RPBE//rev-vdW-DF2 gives the reaction C2H2* → 2 CH* on Ni/Si-terminated NiSi(111) (remark: not checked against measurements) a reaction energy at infinite separation of the adsorbed species of 0.30 eV. r2SCAN+rVV10//rev-vdW-DF2 predicts that the reaction SiH2Cl2* → SiH2Cl* + Cl* on Si/Ti-terminated Ti5Si3(0001) (remark: not checked against measurements; run without spin, with rev-vdW-DF2's change with spin added; the program warned about an electronic state) has a reaction energy at infinite separation of the adsorbed species of -1.73 eV. r2SCAN+rVV10 gives the reaction H* + H* → H2(g) (recombinative desorption) at the two atoms of one dimer (Ge-H and Ge-H) on H-covered Ge(001)-2×1, strained by +1.5% in its plane (2.64 nm² surface cell) (remark: not checked against measurements) a reaction energy to the separated products of 1.40 eV, an E<sub>rxn</sub>, adsorbed final state, no desorption of 1.35 eV and a desorption energy of the gaseous product of 0.05 eV. r2SCAN+rVV10//rev-vdW-DF2 predicts that the surface step RuF4(ads) → RuF3(ads) + F(ads) on CsCl-structured RuSi(110) with mixed Ru/Si termination (remark: this method puts whole depositions too far uphill) has a reaction energy at infinite separation of the adsorbed species of -0.85 eV. rev-vdW-DF2 predicts that the reaction Al(C2H5)(acac)* → Al(C2H5)* + acac* on Al-terminated RuAl(100) (acac: acetylacetonate) (remark: this method puts whole depositions too far uphill) has a reaction energy at infinite separation of the adsorbed species of 1.93 eV. HSE06-D3(BJ)//r2SCAN+rVV10 gives the etch step HBr(g) → Br (on 1 Hf) + H (on 1 O) (HBr splitting its H-Br bond, starting over Hf and O) on clean m-HfO<sub>2</sub>(-111) (1.31 nm² surface cell) (remark: not checked against measurements) an energy of the product relative to the separated reactants of -2.35 eV. r2SCAN on r2SCAN+rVV10 geometries gives the reaction Si-O + H2O → Si-OH + H-O of one molecule with one Si-O bond in low-density amorphous form of SiO<sub>2</sub> (mean value for 3 representative bonds) (remark: the same calculation in r2SCAN+rVV10 missed its lab check on reaction energies; the glass is a bond-switching model) a reaction energy ΔE referenced to the isolated molecule and the bare glass, negative if favorable of 0.49 eV. optB88-vdW//r2SCAN+rVV10 gives the reaction [CH3O3S]* + HfCp(NMe2)3 → NMe2* + [CH3O3S]Hf(C5H5)(NMe2)2 (HfCp(NMe2)3 = (cyclopentadienyl)tris(dimethylamido)hafnium) at a full inhibitor layer of methanesulfonic acid (bound by MeSO3H → CH3SO3* + ½ H2; 5.4 per nm²) on clean Cu(111) (1.48 nm² supercell) (remark: not checked against measurements; a surface atom is drawn up, over an unknown barrier; the reference layer relaxed to a lower form) a ΔE<sub>r</sub> for forming the adsorbed products from the non-interacting reactants of -0.40 eV and a reaction energy between isolated reactants and isolated products of 0.42 eV.